Formula & Space group & Case & Method & Remark & Result \\
\hline
Sc$_{3}$Ru$_{2}$Ga & P4/mmm & - & r2SCAN meta-GGA & - & lattice constant a 3.264 Å; lattice constant c 9.692 Å; density 6.539 g/cm³; mean distance to the nearest neighbour 2.775 Å; shortest distance between two atoms 2.731 Å \\
Co2Pt & - & (001) film, about 11 Å thick, with Rh for the outermost Co & HISS & doubtful: the cells may be in different spin or electronic states, so their differences needn't come from the stated change & magnetic moment 1.38 μB/atom \\
Mg3Zn4CdS2Se2Te4 & P1 & - & DFT (PBEsol) & - & formation energy -0.72 eV/atom \\
PtPd$_{3}$As & C2/m & - & r2SCAN meta-GGA & - & volume 16.1 Å³/atom \\
PtAu & Cmmm & (100) surface, 9.7 Å film & DFT (PBEsol) & - & work function 5.05 eV \\
Hf$_{3}$Zr$_{2}$TaN$_{6}$ & P3m1 & $\mathrm{S_{N}}$ defect (site 5 of 6), 1 in every 24 substituted & DFT (PBEsol) & - & substitution energy 2.64 eV \\
Ba5Ca & P-62m & (10-10) surface, 6.4 Å film & DFT (PBEsol) & doubtful: the cells may differ in a second way, such as a distortion that only some of them made, so their differences needn't come from the stated change & density of states within about 0.2 eV of the Fermi level 1.847 states/eV per atom \\
(110)-oriented Pd$_{2}$In surface & C2/m & 3.7 Å thin film & r2SCAN meta-GGA & doubtful & density of states within about 0.2 eV of the Fermi level 0.364 states/eV per atom \\
Ba$_{4}$ZrTaRu$_{2}$O$_{12}$ & R$\bar{3}$m & - & r2SCAN meta-GGA & - & formation energy -2.74 eV/atom \\
Pt$_{2}$Pd$_{4}$GeSi$_{2}$ & P1 & neutral $\mathrm{V_{Si}}$ defect (site 2 of 2), 27-atom host supercell, chemical potentials taken from the elemental phases & r2SCAN meta-GGA & - & formation energy 2.68 eV \\
PtIn$_{2}$ & Fm$\bar{3}$m & $\mathrm{Cd_{Pt}}$ defect, Cd doping level: 12.5% & MS2 & - & density of states within about 0.4 eV of the Fermi level 0.401 states/eV per atom \\
MgNiO$_{3}$ & Pnma & - & r2SCAN meta-GGA & - & theoretical smallest direct gap 0.258 eV \\
GdRu$_{3}$B$_{2}$ & P6/mmm & $\mathrm{Al_{B}}$ defect, 1 in every 12 substituted & DFT (PBEsol) & - & lattice constant a 5.479 Å; lattice constant c 3.056 Å; mean distance from the doped site to its 6 nearest neighbours 2.398 Å; change in volume per atom 2.574 % \\
Co$_{2}$As & P$\bar{6}$2m & $\mathrm{Si_{As}}$ defect (site 1 of 2), 1 in every 9 substituted & PET-OMat-S (machine-learned potential) & - & substitution energy -0.86 eV \\
(100)-oriented InAl$_{4}$PSb$_{4}$ surface & I$\bar{4}$ & 19.2 Å thin film & MGGAC & - & theoretical band gap 1.14 eV \\
ScInMn$_{2}$O$_{6}$ & R3 & $\mathrm{Ga_{In}}$ defect, 1 in every 4 substituted & DFT (PBEsol) & - & substitution energy -0.44 eV \\